Relaxed structures from a DFT study of Mn substituting for Ir at the coincidence interface of IrAl(110) with Ta-terminated WC-type TaN(0001)

They can include metastable forms and reference structures, such as a clean host or a free molecule. Learned potentials proposed many of the starting structures, and made any amorphous part.

A slab (Al54Ir53MnN48Ta64, net moment 2.1 μB), relaxed in r2SCAN with the first 50 atoms held:
220
Lattice="8.9807 4.2335 0 -8.9807 8.4671 0 0 0 34.85" pbc="T T F"
N -1.95 5.707 13.745
N 2.542 7.819 13.743
N -0.244 8.087 13.735
N -3.048 8.346 13.741
N 0.279 0.396 13.771
N 4.77 2.49 13.796
N 1.943 2.751 13.801
N -0.867 3.027 13.798
N 6.431 4.882 13.774
N 3.621 5.139 13.768
N 0.834 5.423 13.755
N -4.744 5.977 13.754
N 5.324 7.54 13.77
N -5.87 8.606 13.757
N 1.433 10.465 13.773
N -1.383 10.711 13.787
Ta 7.754 3.913 15.245
Ta 4.907 4.146 15.25
Ta 2.093 4.402 15.232
Ta -0.686 4.708 15.226
Ta -3.432 4.993 15.222
Ta 3.816 6.78 15.239
Ta 1.089 7.094 15.209
Ta -1.684 7.385 15.189
Ta -4.498 7.653 15.209
Ta -7.346 7.911 15.234
Ta 2.78 9.493 15.228
Ta -0.026 9.739 15.248
Ta 3.264 1.744 15.273
Ta 0.398 1.987 15.285
Ta 6.559 6.486 15.271
Ta -2.857 9.975 15.262
Ir -1.328 6.019 17.545
Ir 1.797 1.844 17.639
Al -2.725 3.888 17.629
Al 6.279 3.965 17.634
Ir 1.757 6.003 17.62
Ir -4.348 6.069 17.555
Al 3.213 8.14 17.605
Al -5.789 8.193 17.612
Al -2.82 8.19 17.594
Al 0.174 8.168 17.595
Ir -4.238 10.334 17.624
Ir -1.291 10.347 17.609
Ir 1.663 10.329 17.58
Al 0.239 12.428 17.623
Ir -1.173 1.817 17.67
Al 0.322 3.906 17.663
Al 3.326 3.947 17.651
Ir 4.801 6.023 17.682
Mn 4.702 2.639 4.307
Ta 3.265 1.792 6.518
Ta 0.462 2.058 6.509
Ta -2.333 2.341 6.506
Ta 7.75 3.913 6.495
Ta 4.967 4.204 6.529
Ta 2.175 4.434 6.489
Ta -0.64 4.714 6.5
Ta -3.454 4.992 6.499
Ta 3.843 6.84 6.505
Ta 1.042 7.087 6.501
Ta -1.763 7.361 6.498
Ta -4.576 7.645 6.487
Ta -7.398 7.888 6.505
Ta 2.724 9.485 6.497
Ta -0.084 9.738 6.499
Ta -2.892 10.003 6.502
N 0.278 0.395 7.978
N 4.774 2.513 7.985
N 1.957 2.78 7.987
N -0.84 3.042 7.981
N 6.465 4.905 7.993
N 3.645 5.168 7.99
N 0.849 5.42 7.969
N -1.956 5.689 7.972
N -4.765 5.958 7.968
N 5.337 7.546 7.978
N 2.533 7.808 7.974
N -0.272 8.069 7.972
N -3.081 8.328 7.975
N -5.897 8.59 7.982
N 1.408 10.452 7.975
N -1.392 10.719 7.98
Ta 3.279 1.801 9.417
Ta 0.472 2.064 9.419
Ta -2.333 2.33 9.417
Ta 7.771 3.918 9.416
Ta 4.963 4.182 9.42
Ta 2.156 4.444 9.411
Ta -0.647 4.709 9.407
Ta -3.452 4.977 9.405
Ta 3.842 6.828 9.411
Ta 1.039 7.092 9.403
Ta -1.768 7.357 9.402
Ta -4.576 7.623 9.404
Ta -7.384 7.886 9.413
Ta 2.723 9.476 9.404
Ta -0.084 9.74 9.408
Ta -2.892 10.005 9.41
N 0.282 0.393 10.877
N 4.774 2.51 10.876
N 1.964 2.772 10.878
N -0.843 3.037 10.876
N 6.455 4.89 10.88
N 3.648 5.153 10.875
N 0.845 5.419 10.865
N -1.958 5.686 10.86
N -4.762 5.955 10.86
N 5.335 7.538 10.871
N 2.534 7.806 10.862
N -0.269 8.072 10.857
N -3.077 8.337 10.859
N -5.888 8.598 10.868
N 1.412 10.454 10.865
N -1.396 10.716 10.87
Ta 3.278 1.799 12.335
Ta 0.464 2.061 12.34
Ta -2.342 2.326 12.334
Ta 7.767 3.916 12.336
Ta 4.955 4.175 12.337
Ta 2.148 4.439 12.328
Ta -0.653 4.707 12.32
Ta -3.453 4.978 12.316
Ta 3.838 6.826 12.322
Ta 1.041 7.096 12.308
Ta -1.759 7.364 12.303
Ta -4.567 7.629 12.313
Ta -7.38 7.891 12.328
Ta 2.728 9.482 12.316
Ta -0.077 9.747 12.321
Ta -2.888 10.007 12.328
Al -5.768 6.041 19.701
Al -2.778 6.037 19.68
Al 0.228 6.042 19.681
Al 3.243 6.046 19.727
Ir -1.276 8.159 19.735
Ir 1.72 8.164 19.733
Al 0.231 10.28 19.724
Al 0.266 1.813 19.781
Al 3.255 1.816 19.77
Ir -1.245 3.923 19.769
Ir 1.762 3.914 19.794
Ir 4.757 3.924 19.818
Ir 7.741 3.936 19.815
Al 6.252 6.047 19.768
Ir -7.24 8.175 19.788
Ir -4.261 8.17 19.759
Ir 4.725 8.162 19.752
Al -2.746 10.283 19.751
Ir -4.255 6.045 21.842
Ir -1.258 6.047 21.835
Ir 1.736 6.048 21.833
Ir -1.247 1.817 21.89
Ir 1.747 1.809 21.895
Al -2.753 3.933 21.867
Al 0.246 3.934 21.877
Al 3.245 3.93 21.891
Al 6.246 3.926 21.909
Ir 4.734 6.05 21.871
Al -5.748 8.157 21.895
Al -2.761 8.155 21.874
Al 0.238 8.156 21.851
Al 3.231 8.161 21.855
Ir -4.243 10.271 21.884
Ir -1.249 10.267 21.868
Ir 1.737 10.275 21.857
Al 0.252 12.393 21.908
Ir 1.74 8.152 23.948
Al 0.251 1.806 24.014
Al 3.235 1.802 24.015
Ir -1.253 3.93 23.963
Ir 1.74 3.94 23.965
Ir 4.729 3.924 23.977
Ir 7.735 3.924 23.993
Al -5.748 6.046 23.991
Al -2.748 6.046 23.976
Al 0.244 6.045 23.979
Al 3.231 6.048 23.988
Al 6.226 6.045 23.998
Ir -7.239 8.156 23.996
Ir -4.251 8.155 23.98
Ir -1.247 8.159 23.956
Ir 4.731 8.167 23.957
Al -2.747 10.273 23.994
Al 0.251 10.279 24
Ir -1.258 1.802 26.04
Ir -1.248 6.044 26.03
Ir 4.727 6.047 26.038
Ir -4.242 6.051 26.029
Ir -4.242 10.264 26.044
Ir -1.254 10.284 26.04
Ir 1.74 1.766 26.07
Al -2.751 3.929 26.126
Al 0.246 3.924 26.133
Al 3.222 3.923 26.138
Al 6.214 3.924 26.13
Ir 1.739 6.045 26.053
Al -2.731 8.16 26.119
Al 0.259 8.164 26.127
Al 3.232 8.166 26.125
Ir 1.742 10.316 26.058
Al -5.807 8.157 26.301
Al 0.311 12.391 26.307
Ir -1.259 3.939 28.111
Ir 1.724 3.86 28.126
Ir 4.705 3.946 28.119
Ir 7.65 3.93 28.128
Ir -1.223 8.139 28.112
Ir 4.737 8.149 28.109
Ir -4.166 8.153 28.122
Ir 1.755 8.226 28.12
Al 0.167 1.796 28.27
Al 3.307 1.795 28.272
Al -2.724 6.024 28.343
Al 0.275 6.042 28.337
Al 3.203 6.045 28.34
Al -5.67 6.058 28.261
Al 6.202 6.062 28.35
Al 0.177 10.289 28.268
Al -2.748 10.275 28.367
